Calculated properties

At the harmonic transition-state theory on rev-vdW-DF2 level, the reaction TiNCl* + H* → TiN* + HCl* on N/Ti-terminated TiN(100) (remark: this method missed its lab check on barriers; freeing the products takes more than this barrier; a lower minimum lies just before the saddle; only an estimate, as no saddle converged; a reactant or product has no intact minimum) shows a log10 of the site-normalized forward rate constant in s⁻¹ at unit coverages, 200 °C of -8.0, a log10 of the site-normalized forward rate constant in s⁻¹ at unit coverages, 300 °C of -4.1 and a log10 of the site-normalized forward rate constant in s⁻¹ at unit coverages, 400 °C of -1.4.
At the harmonic transition-state theory on optB88-vdW//rev-vdW-DF2 level, the reaction Co(CH3CH(CH3)NCHCNCH(CH3)CH3)(iPr-dad)* → Co(iPr-dad)* + CH3CH(CH3)NCHCNCH(CH3)CH3* on Si-terminated CoSi2(111) (iPr-dad: 1,4-diisopropyl-1,4-diazabutadiene) (remark: the same calculation in rev-vdW-DF2 missed its lab check on barriers; close to its periodic image, so may depend on the cell's size; the barrier may be too low, as DFT didn't follow the whole path; the barrier may be far too high, as the path may not begin at the reactant's lowest pose; DFT didn't follow the whole path) shows a log10 of the forward rate constant in s⁻¹ at 200 °C of 4.8, a log10 of the forward rate constant in s⁻¹ at 300 °C of 6.2 and a log10 of the forward rate constant in s⁻¹ at 400 °C of 7.1.
According to harmonic transition-state theory on optB88-vdW//rev-vdW-DF2, the elementary step Ta(NH2)F3* → Ta(NH2)F2* + F* on the N-terminated (10-11) surface of ε-phase TaN (remark: the same calculation in rev-vdW-DF2 missed its lab check on barriers) has a log10 of the forward rate constant in s⁻¹ at 200 °C of 7.1, a log10 of the forward rate constant in s⁻¹ at 300 °C of 8.3, a log10 of the forward rate constant in s⁻¹ at 400 °C of 9.1 and a log10 of the reverse rate constant in s⁻¹ at 300 °C, per site at unit coverages of 3.3.
At the harmonic transition-state theory on r2SCAN+rVV10//rev-vdW-DF2 level, SiClCH2CHCH2* ⟶ SiCH2CHCH2* + Cl* at the Si-terminated (011) facet of PtSi (lattice constants b < a < c) (remark: the same calculation in rev-vdW-DF2 missed its lab check on barriers; the barrier may be far too high, as the path may not begin at the reactant's lowest pose) shows a log10 of the forward rate constant in s⁻¹ at 200 °C of 6.4, a log10 of the forward rate constant in s⁻¹ at 300 °C of 7.5, a log10 of the forward rate constant in s⁻¹ at 400 °C of 8.3 and a log10 of the reverse rate constant in s⁻¹ at 300 °C, per site at unit coverages of 5.0.